First-principles data

Within MACE-MPA-0 (machine-learned potential), aluminum niobate (I41md, No. 109) (strained +2.25% in shear between [001] and [100]) is found to have a strain energy per atom of 1.760 meV atom⁻¹ and a shear stress component of 2.338 GPa.
ScGaN2 (Cm, No. 8) (-1% uniaxial deformation along [010]) was studied in PET-OMAD-S (machine-learned potential), where its strain energy per atom equals 0.724 meV atom⁻¹ and its uniaxial stress (tension positive) equals -1.873 GPa.
Within PBEsol, Zr4Mo4Al3Ga (Amm2, No. 38) (ε_biax = -1.2% in the (001) plane) (remark: doubtful) is found to have a strain energy per atom of 4.897 meV atom⁻¹.
Within HSE12, Ag3Cd2BiO6 (C2/m, No. 12) (ε_biax = -2% in the (010) plane) is found to have a strain energy per atom of 9.003 meV atom⁻¹ and a direction-averaged in-plane stress σip (positive for tension) of -4.672 GPa.
Within r2SCAN, Hg2Cd2Se3Te (Pm) (-0.75% biaxial strain in the (100) plane) is found to have a strain energy per atom of 0.846 meV atom⁻¹ and a direction-averaged in-plane stress σip (positive for tension) of -0.589 GPa.
HfSiC2 (P3m1) (-0.5% uniaxial strain along [0001]) was studied in PBEsol, where its strain energy per atom equals 0.176 meV atom⁻¹ and its uniaxial stress (tension positive) equals -0.712 GPa.
CsCl-type PdIn (+2.25% strain along the [111] axis, no transverse cell relaxation) was studied in MACE-MPA-0 (machine-learned potential), where its strain energy per atom equals 3.995 meV atom⁻¹ and its uniaxial stress (tension positive) equals 2.999 GPa.
Mg3HgSe4 (P-43m, No. 215) (biaxially strained by +2.4% in the (111) plane, cell otherwise fixed) was studied in PBEsol, where its strain energy per atom equals 10.10 meV atom⁻¹ and its direction-averaged in-plane stress σip (positive for tension) equals 2.430 GPa.
Ga4BAs5 (R3m, No. 160) (+1% strain along the [11-20] axis, no transverse cell relaxation) was studied in r2SCAN, where its strain energy per atom equals 0.948 meV atom⁻¹ and its uniaxial stress (tension positive) equals 1.431 GPa.
Within r2SCAN, Cs3K2AuSb2 (R-3m, No. 166) (ε_biax = +1.2% in the (0001) plane) is found to have a strain energy per atom of 1.481 meV atom⁻¹ and a direction-averaged in-plane stress σip (positive for tension) of 0.466 GPa.
thorium nitride fluoride (R-3m, No. 166) (ε_biax = +1.5% in the (0001) plane) was studied in r2SCAN, where its strain energy per atom equals 5.927 meV atom⁻¹ and its direction-averaged in-plane stress σip (positive for tension) equals 3.921 GPa.
Be2SnGeP4 (I-4, No. 82) (biaxially strained by -1.5% in the (001) plane, cell otherwise fixed) was studied in PET-OMat-S+D3(BJ) (machine-learned potential), where its strain energy per atom equals 4.918 meV atom⁻¹ and its direction-averaged in-plane stress σip (positive for tension) equals -2.993 GPa.
full-Heusler Ba2AuSb (biaxially strained by +4.5% in the (001) plane, cell otherwise fixed) was studied in rSCAN, where its strain energy per atom equals 34.97 meV atom⁻¹ and its direction-averaged in-plane stress σip (positive for tension) equals 3.226 GPa.
ScSnTe (P4/nmm, No. 129) (ε_biax = -0.5% in the (001) plane) was studied in SevenNet-0 (machine-learned potential), where its strain energy per atom equals 0.438 meV atom⁻¹ and its direction-averaged in-plane stress σip (positive for tension) equals -0.565 GPa.
Within PBEsol, Co2SbAsS2 (P21, No. 4) (+1% uniaxial deformation along [001]) is found to have a strain energy per atom of 1.396 meV atom⁻¹ and a uniaxial stress (tension positive) of 2.961 GPa.
ZrAuAl (F-43m) (+2% biaxial strain in the (001) plane, other dimensions held) was studied in WC, where its strain energy per atom equals 13.29 meV atom⁻¹ and its direction-averaged in-plane stress σip (positive for tension) equals 5.214 GPa.